Computed values

With r²SCAN-L, we obtain for Cd substituting for In (site 1 of 2) in ThIn2PbTe4 in P2/m (1 in 8) a computed widest band gap in the vicinity of the Fermi level of 0.332 eV and a computed E_LUMO − E_HOMO of 0.000 eV.

Calculations on tetragonal zircon BiVO4 with HSE yield an enthalpy of formation of -1.98 eV atom⁻¹.

Calculations on Y6RuSb2 in P-62m with PET-MAD-S 1.6 (machine-learned potential) yield a bulk modulus B of 59 GPa.

Calculations on the (010) surface of Sc2CuGe2 in C2/m (4.0 Å film) with r²SCAN yield a work function of 3.84 eV.